An O atom (bonded to 2 In and 2 Zn; 3.68 Å from the defect) at an O vacancy with one H 3.6 Å away (charge -1; as H on metal; the missing O was bonded to 2 In, 1 Ga and 1 Zn; the metals nearest to the vacant site are Zn at 1.8 Å, In at 1.8 Å, Zn at 2.5 Å, In at 2.7 Å and In at 3.5 Å) in In-Ga-Zn oxide (amorphous, 4:1:1 metal atomic ratio) was studied in HSE06 on r2SCAN geometries (remark: such values missed their lab check; a learned potential made the glass; it may ionize in a larger cell; metals trap two of the electrons, and in HSE06 such forms are almost never as stable as charge +1), where its NQCC C_Q for ¹⁷O equals 2.01 MHz.
the Σ51 (551)[1-10] symmetric tilt grain boundary in fcc Cu (loading along the GB normal at 0 K, no Poisson relaxation, 48-site bicrystal cell, narrowest dimension 2.5 Å, GB separation 12 Å, cutoff 450 eV, strain from clean bicrystal length L0, σ > 0 in tension) was studied in r2SCAN meta-GGA, where its normal component of stress at 18% extension equals 17.7 GPa, its normal component of stress at 21% extension equals 19.0 GPa and its normal component of stress at 21.75% extension equals 19.4 GPa.
Within HSE06 hybrid DFT, the C-Zr pair (C_N–Zr_Al) in AlN (charge +1, spin 1/2, about C3v symmetry, nucleus: N with 4 Al at 1.89 to 1.90 Å, 2.94 Å from the atom with the most spin, mean of 3 alike) is found to have a ¹⁴N principal hyperfine coupling constant (smallest in magnitude) of 2.31 MHz, a ¹⁴N HFC principal value Aii (second largest in magnitude) of 2.37 MHz, a largest-magnitude principal component of the nitrogen-14 hyperfine interaction of 10.9 MHz and a core-polarization correction to the ¹⁴N Fermi-contact hyperfine coupling of -2.70 MHz.
The La-Ti pair (La_Hf–Ti_Hf) in hafnon (HfSiO4) (lowest-energy configuration for each charge state) was studied in DD-r2SCAN (remark: not checked against measurements), where its charge-state +1 relaxation volume, Fermi level pinned to the valence band edge equals 12.5 Å³ and its relaxation volume at charge +1, Fermi level at the bottom of the conduction band equals 16.4 Å³.
A Zn atom (bonded to 4 O; 3.62 Å from the defect) at interstitial H (charge +1; as a hydroxyl; nearest metals Ga at 2.4 Å, Ga at 2.5 Å, Zn at 2.8 Å, In at 3.4 Å and Zn at 3.5 Å) in In-Ga-Zn oxide (amorphous, 1:3:6 metal atomic ratio) was studied in r2SCAN meta-GGA (remark: such values missed their lab check; a learned potential made the glass), where its ⁶⁷Zn quadrupolar coupling constant C_Q equals -18.2 MHz and its asymmetry parameter η of the electric field gradient tensor equals 0.79.
Within rev-vdW-DF2, Mo/N-terminated β-Mo2N(001) with adsorbed Mo(NH3)P(PF3) (remark: this method missed its lab check; some starts fell apart, so it may be short-lived) is found to have a ΔE_form, energy zero set by solid Mo and HF, PH3, NH3 and H2 gases of -5.07 eV.
Within harmonic transition-state theory on rev-vdW-DF2, the step Ru(1,3-CHD)* + O* ⟶ Ru(cyclo[CH2CHCHCHCHCH])* + OH* on the (10-15) surface of Ru (chd: 1,3-cyclohexadiene) (remark: this method missed its lab check on barriers; an adsorbate's ring lies on the surface, and has nearly left its metal; the barrier may be far too high, as the path may not begin at the reactant's lowest pose) is found to have a log10 of the reverse reaction rate per site in s⁻¹ at unit coverages and 300 °C of 1.5.
Within harmonic transition-state theory on rev-vdW-DF2, Me-amd loss from adsorbed Al(Me-amd)(C2H5)2 on Al-terminated NiAl(100), giving adsorbed Al(C2H5)2 and adsorbed Me-amd (Me-amd: N,N'-dimethylacetamidinate) (remark: this method missed its lab check on barriers; a bond is so stretched that an adsorbate may be little more than its pieces) is found to have a log10 of the forward rate constant in s⁻¹ at 200 °C of 5.4, a log10 of the forward rate constant in s⁻¹ at 300 °C of 6.9 and a log10 of the forward rate constant in s⁻¹ at 400 °C of 7.9.
Within rev-vdW-DF2, an ordered monolayer of the carboxylic acid C12H25NO2 (R-COOH → RCOO* + H*, R = 11-aminoundecyl, H* on a surface anion) on bare monoclinic WO3(001) (1.84 molecules per nm², 1 per cell) (remark: protons moved, so the layer isn't quite the equation's product) is found to have a number of gauche torsions along the tails, Ng of 0 per cell, an average number of bonds formed with the substrate of 1 per molecule and an O(molecule)–W(surface) bond length of 2.18 Å.
The nearest metal to an H on metal at an O vacancy holding one H (charge +1) in In-Ga-Zn oxide (amorphous, 10:1:1 metal atomic ratio) was studied in HSE06 ΔSCF on r2SCAN geometries (remark: not checked against measurements; a learned potential made the glass; without the cell's charged background, about 0.2 eV higher per unit of positive charge), where its mean In 3d core-level binding-energy shift over 15 In sites (relative to the In mean in the defect-free film) equals 0.37 eV, its minimum In 3d core-level binding-energy shift over 15 In sites (relative to the In mean in the defect-free film) equals 0.14 eV, its In 3d core-level binding energy shift relative to the In average in the defect-free film (maximum over 15 sites where the atom is In) equals 0.69 eV and its In 3d core-level shift (CLS) from the mean In 3d binding energy of the defect-free film, averaged over the 10 sites with 4 O and 1 H nearest neighbours equals 0.32 eV.
Within r2SCAN on HSE06 geometries, the Ca-Zr pair (Ca_Hf–Zr_Hf) in monoclinic HfO2 (charge -1, spin 1/2, about C1 symmetry, nucleus: Zr with 7 O at 1.95 to 2.30 Å, part of the defect, 3.83 Å from the atom with the most spin) (remark: this charge is never the stable one; the sign means little, as η is near 1) is found to have a CQ(⁹¹Zr) of -31.8 MHz.
Ta_i at the Frank partial (vacancy type) in Si in Fd-3m (Burgers vector 1/3⟨111⟩, line along ⟨110⟩, fault plane (111), core structure: 5/7 ring, with every atom fourfold, one defect per 15.4 Å of line) was studied in r2SCAN meta-GGA, where its nearest-neighbour distance of Ta in the bulk, charge state 0 equals 2.45 Å, its Lowdin charge of Ta, bulk defect in charge state 0 equals 0.03 e, its Hirshfeld-projected atomic moment of tantalum in the bulk for defect charge 0 equals 0.33 Bohr magnetons and its bulk defect relaxation volume (q = 0) equals 6.5 Å³.
Within r2SCAN meta-GGA, substitutional P on the Ta site in amorphous Ta50N32O18 (mean of the per-site values) (remark: a learned potential made the glass) is found to have a Bader charge on the P atom of -0.38 e, a P Bader volume of 15.7 Å³, a P magnetic moment of 0 Bohr magnetons and a d_min(P–X), X = any neighbouring atom of 1.91 Å.
AlI3(ads) on Al3Ta(110) (Al-term., 8.6 CH3/nm² preadsorbed) (supercell area of 1.4 nm²) was studied in rev-vdW-DF2 (remark: the layer has a lower arrangement that the search missed; a rough estimate, and no saddle; the path's top lies elsewhere), where its energy barrier for the molecule to penetrate the adlayer, relative to the gas phase equals 1.99 eV.
Within RPBE, a Ge DB (Ge_2Si back-bonded) near SiO2/relaxed Si0.25Ge0.75(001) (0.5 Å into the Si0.25Ge0.75 from interface 2, total charge 0, reaction: Ge• + NH3 → Ge-NH2 + H) (remark: one path at one site in one model; the bonds that change differ from those named; the released atom ends up bonded, not free; the reactants have a lower arrangement; not checked against measurements) is found to have an activation energy of the forward reaction of 0.95 eV and a ΔE = E_final − E_initial of 0.68 eV.
The Mg-O pair (Mg_B–O_N) in h-BN in P6_3/mmc (at the measured lattice, charge 0, atom: Mg with 3 N at 1.88 to 2.18 Å and 1 O at 1.92 Å, part of the defect) was studied in r2SCAN meta-GGA, where its ground-state Bader charge of Mg equals 1.62 e.
Within DD-PBE0 on HSE06 geometries, the In-N pair (In_Ge–N_Ge) in Ge (at the measured lattice, charge -1, spin 1/2, about C3v symmetry, nucleus: In with 1 N at 2.32 Å and 3 Ge at 2.60 Å, part of the defect, 3.46 Å from the atom with the most spin) (remark: the cell is far too small for this state; sensitive to the k-mesh; rough, as it's sensitive to the k-mesh; the isotropic part lacks core polarization) is found to have an A_iso(¹¹⁵In) of -15.7 MHz and a ¹¹⁵In anisotropic HF coupling A_aniso (A∥ = A_iso + 2A_aniso) of 6.69 MHz.
Within rev-vdW-DF2, the band of the O-H stretch of OH bonded to Si (one mode per cell) at the reacting site before the step O-SiMe3* + AlMe2(OiPr) → O-AlMe(OiPr)* + SiMe4 (earlier: SiMe3(NMe2) binds at O-H and loses NMe2 as HNMe2) on α-cristobalite SiO2(101) surface with 4.9 single silanol groups per nm² (1.6 nm² surface cell) is found to have an average length of the bonds undergoing the stretching vibration of 0.974 Å.
The reaction Hf(NMe2)4 → Hf(NMe2)3* + NMe2* (dissociative adsorption) on (110)-oriented Mo surface carrying 50% of a monolayer of O in threefold hollows with 2×1 ordering (1.12 nm² supercell) was studied in rev-vdW-DF2//r2SCAN+rVV10 (remark: not checked against measurements), where its ΔE_rxn from the separated reactants to the product equals -2.92 eV and its product energy referenced to the separated reactants, at the energetically preferred site found equals -3.26 eV.
the gas-phase dissociation GaBr3(OMe2) → GaBr2(OMe2) + Br was studied in CCSD(T)//ωB97X-D3(BJ) (remark: not checked against measurements), where its bond strength (BDE, 0 K) equals 3.81 eV.
Within PBEsol on r2SCAN geometries, a Pt-for-Os substitution in OsAl in Pm-3m (remark: not checked against measurements) is found to have a dissolution energy of Pt with elemental bulk Pt and Os as reference states of -1.66 eV.
Within HSE06//r2SCAN+rVV10, the reaction O(surface) + H2S(g) → S(surface) + H2O(g) on initially bare α-Al2O3(1-102), after replacing 12.3 O per nm² by S (1.22 nm² cell) (remark: not checked against measurements; a rebuilt layer, which a real surface needn't reach) is found to have a mean energy change of the reaction on going from zero to this coverage of 0.72 eV and an average ΔE of reaction over the coverage range from 8.2 per nm² to the present coverage of 0.89 eV.
the reaction CoCp(CO)2* → Co(cyclo[CCHCHCHCH])(CO)2* + H* on Co/Si-terminated CoSi2(110) was studied in RPBE//rev-vdW-DF2 (remark: this method puts whole depositions too far uphill), where its surface reaction energy ΔE, each adsorbate in its own cell equals -0.35 eV.
a single Bi adatom at an A step (with a square microfacet) of Au(111) was studied in transition-state theory on PBEsol with r2SCAN+rVV10's prefactor (remark: the same calculation in r2SCAN+rVV10 missed its lab check on barriers; only a scale, as the barrier is under 3 kT), where its intralayer hop rate per path on the terrace, 400 °C equals 1.5e+11 s⁻¹.